formula & symmetry & case & functional & remark & CBM depth below vacuum [eV] & expt. \\
\hline
GeSi₄(001) & #12 & H-terminated 8.3 Å slab & HSE06@PBE & - & 3.26 & - \\
InN(112̄0) & - & 5.4-Å-thick slab & GGA-PBE & - & 4.82 & InN (P63mc): electron affinity = 5.8 eV (approximate) \\
SiP & - & isolated sheet & GGA-PBE & - & 3.96 & - \\
β-Ge₃N₄(0001) & #176 & 4.6-Å-thick slab & GGA-PBE & - & 5.58 & - \\
NaLiSe & F-43m & (110) surface, 4.6 Å film & HSE06@PBE & doubtful: the cells may differ in a second way, such as a distortion that only some of them made, so their differences needn't come from the stated change & 1.78 & - \\
Hf₃SiO₈(100) & #65 & 9.9-Å-thick slab & PBE0@PBE & - & 3.62 & - \\
Ga₂TeSe & #160 & isolated sheet, thickness of 2 layers & DFT-LDA & doubtful & 4.07 & - \\
polar orthorhombic ZrO₂(100) & - & 5.3-Å-thick slab & HSE06@PBE & doubtful: the cells may differ in a second way, such as a distortion that only some of them made, so their differences needn't come from the stated change & 2.89 & ZrO2 (phase not stated): electron affinity = 2.5 eV \\